DFT results

HSE06 on r2SCAN geometries gives a Ga atom (neighbours O at 1.79, 1.84 and 1.86 Å; nearest metal Ga at 3.03 Å; 2.0 Å from the defect) at an O vacancy (charge +1; the missing O was bonded to 1 In and 2 Ga; nearest metals Ga at 1.8 Å, Ga at 2.0 Å, In at 2.5 Å, In at 3.2 Å and Ga at 3.7 Å) in amorphous InGaZnO4 (cooled at 3 K/ps) (remark: not checked against measurements; a learned potential made the glass; this method's Ga and In couplings were 30 to 70% too small in two measured radicals; the isotropic part lacks core polarization; this form is never the stable one in HSE06) an isotropic ⁶⁹Ga hyperfine coupling of 511 MHz, a principal ⁶⁹Ga hyperfine value (smallest in size) of 470 MHz, a principal ⁶⁹Ga hyperfine value (middle in size) of 472 MHz and a principal ⁶⁹Ga hyperfine value (largest in size) of 591 MHz.

HSE06 on r2SCAN geometries predicts that a Ga atom (neighbours O at 1.82, 1.83, 1.84 and 1.96 Å; nearest metal Ga at 2.79 Å; 2.94 Å from the defect) at interstitial H (charge 0; as unbonded H; nearest metals Ga at 2.4 Å, Ga at 2.7 Å, Ga at 2.8 Å, Ga at 2.9 Å and Ga at 3.0 Å) in am-Ga<sub>2</sub>O<sub>3</sub> (remark: a learned potential made the glass; this method's Ga and In couplings were 30 to 70% too small in two measured radicals; the isotropic part lacks core polarization; this form is never the stable one in HSE06) has an isotropic ⁶⁹Ga hyperfine coupling of -12.9 MHz, a principal ⁶⁹Ga hyperfine value (smallest in size) of -12.6 MHz, a principal ⁶⁹Ga hyperfine value (middle in size) of -13.0 MHz and a principal ⁶⁹Ga hyperfine value (largest in size) of -13.1 MHz.